Computed values

Calculations on manganese in an interstitial position (Mn_i) in diamond cubic silicon (Fd-3m) (charge 0, spin 3/2, about C3v symmetry, nucleus: Si with 4 Si at 2.32 to 2.38 Å and 1 Mn at 2.48 Å, 2.48 Å from the atom with the most spin) with HSE06 hybrid DFT (remark: the isotropic part lacks core polarization) yield an eigenvalue of A(²⁹Si) closest to zero of 3.62 MHz, an intermediate-magnitude principal value of the ²⁹Si hyperfine tensor of 3.62 MHz and a ²⁹Si HF tensor principal value Aii (largest in magnitude) of 7.44 MHz. With HSE06 hybrid DFT, we obtain for a silicon–hydrogen defect pair (Si_N–H_i) in β-silicon nitride (P6_3/m) (charge -1, spin 1/2, on the N site with 3 Si at a mean 1.74 Å, about C1 symmetry, nucleus: Si with 4 N at 1.71 to 1.74 Å, 4.75 Å from the atom with the most spin) (remark: this charge is never the stable one; the isotropic part lacks core polarization) an eigenvalue of A(²⁹Si) closest to zero of -20.4 MHz, an intermediate-magnitude principal value of the ²⁹Si hyperfine tensor of -20.6 MHz and a ²⁹Si HF tensor principal value Aii (largest in magnitude) of -24.2 MHz. Calculations on titanium in an interstitial position (Ti_i) in 4H-silicon carbide (P6_3mc) (4H polytype, charge +3, spin 1/2, about Cs symmetry, nucleus: Si with 4 C at 1.77 to 2.04 Å and 1 Ti at 2.31 Å, 2.31 Å from the atom with the most spin, mean of 2 alike) with HSE06 hybrid DFT (remark: the isotropic part lacks core polarization) yield an eigenvalue of A(²⁹Si) closest to zero of 7.51 MHz, an intermediate-magnitude principal value of the ²⁹Si hyperfine tensor of 10.9 MHz and a ²⁹Si HF tensor principal value Aii (largest in magnitude) of 11.5 MHz. With HSE06 hybrid DFT, we obtain for a carbon–copper defect pair (C_Si–Cu_i) in α-quartz silica (charge 0, spin 1/2, about C2 symmetry, nucleus: Si with 4 O at 1.58 to 1.63 Å, 3.09 Å from the atom with the most spin, mean of 2 alike) (remark: the isotropic part lacks core polarization) an eigenvalue of A(²⁹Si) closest to zero of 0.90 MHz, an intermediate-magnitude principal value of the ²⁹Si hyperfine tensor of -1.29 MHz and a ²⁹Si HF tensor principal value Aii (largest in magnitude) of 1.62 MHz.